Computed values

Calculations on tin incorporated on the carbon sublattice in 4H-SiC (space group P63mc) (4H polytype, hexagonal (h) C site, neutral) with r2SCAN + T-matrix (remark: not checked against measurements) yield a ν_res, lowest resonant scattering frequency of phonons, sharp or broad, from phase shifts of 4.1 THz.